Formula & Symmetry & Case & Functional & Remark & Atomic volume [A^3/atom] \\
\hline
Rh3Cu2In & P4/mmm & - & DFT (PBEsol) & - & 13.8 \\
orthorhombic Sc2Se2Te & Immm & - & DFT (PBEsol) & - & 25.9 \\
monoclinic Bi4As2TeSe3 & Cm & - & r2SCAN meta-GGA & - & 30.0 \\
monoclinic In4BAs2PSb2 & Cm & (001) plane strained biaxially by -2.4% & HSE06 hybrid DFT & - & 25.9 \\
cubic Rh7W & Fm-3m & - & HSE06 hybrid DFT & - & 13.7 \\
orthorhombic Ti4Nb3ZrGe4 & Amm2 & - & PET-OMat-S (machine-learned potential) & - & 17.0 \\
monoclinic Sn3CaSrO8 & Cm & - & rigid-ion Morse (force field) & - & 14.5 \\
trigonal AlInScN3 & P3m1 & - & OFR2 & - & 10.8 \\
rhombohedral Si5CGe4 & R3m & -3% strain applied along the [0001] axis & GFN1-xTB (tight binding) & - & 20.3 \\
tetragonal Ga2SbBi & I-42d & - & r²SCAN-L & - & 30.8 \\
orthorhombic Nb2Zr & Fmmm & - & DFT (PBEsol) & doubtful: it relaxed to a cell whose proportions differ from the given one's by over 8% & 19.0 \\
triclinic SnK2Se3 & P-1 & (001) plane strained biaxially by -1% & PET-OMAD-S (machine-learned potential) & - & 32.4 \\
rhombohedral Ge3Sn6C & R3m & at a pressure of 3 GPa & DFT-LDA & - & 24.7 \\
rhombohedral Ga2In2AsP3 & R3m & at a pressure of 2 GPa & r2SCAN meta-GGA & - & 23.2 \\
tetragonal NbBiPb2O6 & P4/mmm & - & DFT (PBEsol) & - & 15.0 \\
tetragonal AlCuY2 & P4/mmm & - & optB88-vdW & - & 22.1 \\